First-principles data

At the LAK ΔSCF on r2SCAN geometries level, an In atom (with a share of the trapped electrons; neighbours O at 2.12, 2.19, 2.20, 2.28 and 2.28 Å; nearest metal In at 2.96 Å; 2.07 Å from the defect) at an O vacancy holding one H (charge -1; as H on metal; the missing O was bonded to 3 In; nearest metals In at 1.6 Å, In at 2.1 Å, In at 2.2 Å, Ga at 2.9 Å and Ga at 3.5 Å) in amorphous InGaZnO4 (cooled at 3 K/ps) (remark: not checked against measurements; a learned potential made the glass; metals trap two of the electrons, and in HSE06 such forms are almost never as stable as charge +1; without the cell's charged background, about 0.2 eV higher per unit of positive charge) shows an In 3d core-level shift (CLS) from the mean In binding energy in the pristine film of -0.60 eV.

At the HISS level, Ni incorporated on the Hf sublattice in baddeleyite-type hafnia (net spin 2 μB at charge -2 and 1 μB at charge -3) (remark: a lower electronic state was found; such values missed their lab check) shows a vertical photoionisation energy for electron release from charge state -3 of 2.13 eV.